1. WTa₂B₂ (space group P4/mbm), (100)-oriented surface, 12.1 Å thick film: r2SCAN vacuum work function 4.27 eV
2. Pd₃Fe (space group P6₃/mmc), neutral boron interstitial (Bᵢ), in the iron-rich limit, using a cell of 24 atoms: r2SCAN formation energy 0.21 eV
3. PtVSSe₃ (space group Cm), atomically thin sheet, 1L nanosheet: r2SCAN+D3(BJ) (remark: doubtful) electron affinity 5.10 eV
4. Bi₄S₅Se (space group C2/m), (010)-oriented surface, 8.1 Å thick film: r2SCAN valence band maximum below the vacuum level 5.52 eV
5. Ni₅CoRh₄ (space group C2/m): PBEsol minimum optical phonon frequency ω_min at the Γ point (imaginary modes negative) 111.2 cm-1
6. InGa3P3As (space group Pm), neutral P-on-In antisite, 32-atom cell: r2SCAN average outward relaxation of the first-neighbor shell around the defect -0.088 Å, maximum host-atom displacement 0.255 Å
7. CuYbSb₂ (space group P4/nmm), (101)-oriented surface, 11.7 Å thick film: HSE06 (remark: doubtful: it includes the strain energy of another functional's geometry) specific surface energy 0.58 J/m²
8. Y₃Ca₅S₈ (space group R3̄m), substitutional hafnium on the calcium site (Hf_{Ca}) (site 1 of 3), sublattice concentration 1/10: LDA D(E) averaged from about 0.4 eV below to about 0.4 eV above EF 0.343 states/eV per atom